N on Te's site in AgGaTeSe in Cc (in the growth that favours it most) was studied in r2SCAN+rVV10 with HSE06 band edges, where its formation energy for E_F in the middle of the band gap equals 2.52 eV.